DFT results

According to r²SCAN on HSE06 geometries, Pt on Ga's site in wurtzite GaN (space group P63mc) (charge +2, spin 1/2, about Cs symmetry, nucleus: Pt with 4 N at 1.96 to 1.98 Å, part of the defect and with the most spin) (remark: transition-metal guests' couplings missed their lab check; the orbital term is left out, and may be large; in a test radical the isotropic part was over 25% off the all-electron value) has an axial ¹⁹⁵Pt hyperfine coupling b (A∥ = a + 2b) of 242 MHz.
At the PBEsol on HSE06 geometries level, Pt on Zr's site in monoclinic ZrO2 (space group P21/c) (charge +1, spin 1/2, about C1 symmetry, nucleus: Pt with 6 O at 1.93 to 2.10 Å, part of the defect, 1.93 Å from the atom with the most spin) (remark: transition-metal guests' couplings missed their lab check; the orbital term is left out, and may be large) shows an axial ¹⁹⁵Pt hyperfine coupling b (A∥ = a + 2b) of -160 MHz.